## LiTl2MnF6 (lithium thallium manganese fluoride) in I4/mmm
r2SCAN+U shifted to the HSE06 gap results
n∞: 1.79
clamped-ion dielectric permittivity ε(∞): 3.20
refractive index at a wavelength of 589 nm: 1.82
long-wavelength birefringence: 0.069
birefringence Δn at 589 nm: 0.077
Abbe no.: 29

## SrAgBiS3 (strontium silver bismuth sulfide) in P2_1/m
r2SCAN+rVV10 shifted to the HSE06 gap results
n∞: 2.78
clamped-ion dielectric permittivity ε(∞): 7.71
refractive index at a wavelength of 589 nm: 3.07
long-wavelength birefringence: 0.084
birefringence Δn at 589 nm: 0.138
photon energy hν at the 1 per micron onset of direct absorption: 2.56 eV

## SrFeF5 (strontium iron fluoride) in Cm
r2SCAN+U shifted to the HSE06 gap results
n∞: 1.50
clamped-ion dielectric permittivity ε(∞): 2.24
refractive index at a wavelength of 589 nm: 1.51
long-wavelength birefringence: 0.022
birefringence Δn at 589 nm: 0.024
Abbe no.: 49

## Tl2MnZr2S6 (thallium manganese zirconium sulfide) in C2/m
r2SCAN+rVV10 shifted to the HSE06 gap results
n∞: 2.82
clamped-ion dielectric permittivity ε(∞): 7.95
refractive index at a wavelength of 589 nm: 3.44
long-wavelength birefringence: 0.046
birefringence Δn at 589 nm: 0.240
photon energy hν at the 1 per micron onset of direct absorption: 1.98 eV

## TlTaO3 (thallium tantalum oxide) in P-31c
r2SCAN shifted to the HSE06 gap + SOC results
n∞: 2.20
clamped-ion dielectric permittivity ε(∞): 4.85
refractive index at a wavelength of 589 nm: 2.30
long-wavelength birefringence: 0.051
birefringence Δn at 589 nm: 0.058
Abbe no.: 17

## AuAsS in Pca21
r2SCAN+rVV10 shifted to the HSE06 gap results
n∞: 3.74
clamped-ion dielectric permittivity ε(∞): 14.0
refractive index at a wavelength of 589 nm: 4.86
long-wavelength birefringence: 1.041
birefringence Δn at 589 nm: 2.125
photon energy hν at the 1 per micron onset of direct absorption: 1.20 eV

## SrLaAgSe3 (strontium lanthanum silver selenide) in Cmcm
r2SCAN+rVV10 shifted to the HSE06 gap results
n∞: 2.56
clamped-ion dielectric permittivity ε(∞): 6.53
refractive index at a wavelength of 589 nm: 2.77
long-wavelength birefringence: 0.037
birefringence Δn at 589 nm: 0.044
photon energy hν at the 1 per micron onset of direct absorption: 2.74 eV

## Ca2MnWO6 in R3
r2SCAN+U shifted to the HSE06 gap results
n∞: 2.12
clamped-ion dielectric permittivity ε(∞): 4.49
refractive index at a wavelength of 589 nm: 2.21
long-wavelength birefringence: 0.030
birefringence Δn at 589 nm: 0.033
Abbe no.: 14